First-principles data

GaHf₄GeC₂ (P6̄m2, hexagonal), Si_C defect, 1 of 8 replaced
functional: PET-MAD-S 1.6 (machine-learned potential)
substitution energy: 3.10 eV

Al₄In₃P₆As (Cm, monoclinic), B_Al defect (site 3 of 4), 1 of 12 replaced
functional: r²SCAN
substitution energy: 2.25 eV

rock-salt GaTe (Fm3̄m, cubic), Zn_Ga defect, 1 of 27 replaced
functional: PET-MAD-S 1.6 (machine-learned potential)
substitution energy: -0.18 eV

TiTaV2Ge2 (P4mm), Zr substituting for Ta, 1 in 4
functional: LDA
remark: doubtful: it includes the strain energy of another functional's geometry
substitution energy: -0.81 eV

MoNb₂TaC₂ (P3m1, trigonal), Mn_Ta defect, 1 of 4 replaced
functional: SevenNet-0 (machine-learned potential)
substitution energy: 1.72 eV

ordered W₀.₅Mo₀.₅SSe (Pmm2, orthorhombic), I_S defect (next to 1 Mo and 2 W), 1 of 8 replaced
functional: PBEsol
remark: doubtful: it includes the strain energy of another functional's geometry
substitution energy: 2.14 eV

Sc7CoCl12 (R-3), Ca substituting for Sc (next to 5 Cl and 1 Co), 1 in 14
functional: HSE06
substitution energy: -0.07 eV

ZrRh3Zn2 (P-3m1), Hf substituting for Zr, 1 in 6
functional: PBEsol
substitution energy: -0.21 eV